{"formula": "Mg6SbP2As", "sg": "C2/m", "xc": "PBEsol", "crystallographic density Dx [g cm⁻³]": 2.873, "mean nearest-neighbour (NN) spacing [Å]": 2.610, "lattice parameter along the a axis [Å]": 8.421, "lattice constant b [Å]": 9.022, "lattice parameter c [Å]": 6.167, "lattice parameter β (conventional cell) [degrees]": 93.58}
{"formula": "tetragonal KSrCl3", "sg": "P4/mbm, no. 127", "xc": "r2SCAN", "crystallographic density Dx [g cm⁻³]": 2.336, "mean nearest-neighbour (NN) spacing [Å]": 2.944, "lattice parameter along the a axis [Å]": 7.654, "lattice parameter c [Å]": 5.656, "average distance from K to its 8 nearest neighbors [Å]": 3.584}
{"formula": "monoclinic FePd5", "sg": "Cm, no. 8", "xc": "PBEsol", "crystallographic density Dx [g cm⁻³]": 11.45, "mean nearest-neighbour (NN) spacing [Å]": 2.649, "lattice parameter along the a axis [Å]": 10.12, "lattice constant b [Å]": 2.730, "lattice parameter c [Å]": 6.416, "lattice parameter β (conventional cell) [degrees]": 105.9}
{"formula": "orthorhombic LaCo3Ni2", "sg": "Cmmm, no. 65", "xc": "PBEsol", "crystallographic density Dx [g cm⁻³]": 8.724, "mean nearest-neighbour (NN) spacing [Å]": 2.466, "lattice parameter along the a axis [Å]": 5.000, "lattice constant b [Å]": 8.432, "lattice parameter c [Å]": 3.910, "average distance from Ni to its 6 nearest neighbors [Å]": 2.452}